First-principles data

Q: What does rev-vdW-DF2 give for the band of the O-H stretch of OH bonded to Si (the lower in wavenumber of 2 such; one mode per cell) at the reacting site after the step O-H* + SiH2I2 → O-SiH2I* + HI on low-cristobalite SiO2(101) (single-silanol coverage: 4.9 nm⁻²) (1.6 nm² surface cell) (remark: the product may have lower forms)?
A: The mean length of the bonds involved in the stretch is 0.979 Å.

Task: estimate the r2SCAN+rVV10 result for the band of the O-H stretch of OH bonded to Si (one mode per cell) at the reacting site after the step O-H* + HfCl4 → O-HfCl3* + HCl on Si(100)-(2×1) with coadsorbed OH and H (one pair per dimer, all OH along one edge of the dimer row) (1.2 nm² surface cell) (remark: the product may have lower forms).
Answer: mean length of the bonds involved in the stretch 0.963 Å and longitudinal Cartesian force constant between the bonded atoms 49.3 eV/Å²